First-principles data

crystal, symmetry, system, theory, remark, E_form [eV]
HfGeO₄, #15, "neutral O-site vacancy (VO), vs. pure elements, 24 atoms/cell", r²SCAN, -, 4.46
Hf₃Ti₂Pt₃, #193, "neutral native Hf interstitial (Hfᵢ), vs. pure elements, 32 atoms/cell", GGA-PBEsol, -, 3.25
PtGeS₂Se, #12, "neutral antisite S on the Ge sublattice (SGe), vs. pure elements, 30 atoms/cell", r2SCAN+rVV10+SOC, doubtful: it includes the strain energy of another functional's geometry, 2.99
Mg₂IrSi₂, #127, "neutral native Si interstitial (Siᵢ), vs. pure elements, 40 atoms/cell", r²SCAN, doubtful: it includes the strain energy of another functional's geometry, 0.89